[HSE06 ΔSCF on r²SCAN+rVV10 geometries] dried amorphous SiO2, with strained, exposed Si and 1.4 free OH per nm², C atom (bonded to 2 H and 2 C; one of 2 alike) of intact adsorbed trimethyl(pyrrolidino)silane, coverage 0.69 per nm² (remark: its lab check passed, but had no case like this; one small patch, and a learned potential made the glass; the surface is metastable, as it has a lower form): core-level C 1s binding energy (from the vacuum level of the adsorbate-free surface, calibrated to one measured line) = 290.77 eV